Computed values

Q: What does HSE06 give for HfO2 in the polar orthorhombic Pca2_1 structure with La replacing 6.25% and Al replacing 6.25% of the cations, charge-balanced by vacancies on 3.12% of the O sites (fully relaxed (zero stress), one Hf28La2Al2O62 SQS realization, single ferroelectric domain, Voigt axes 1 ∥ long lattice vector and 3 ∥ P counted from fluorite) (remark: not checked against measurements; the polar phase is strongly distorted)?
A: The elastic tensor component C11 is 260 GPa, the elastic tensor component C22 is 362 GPa, the elastic tensor component C33 is 364 GPa, the elastic tensor component C23 is 119 GPa, the elastic tensor component C13 is 74 GPa and the elastic tensor component C12 is 97 GPa.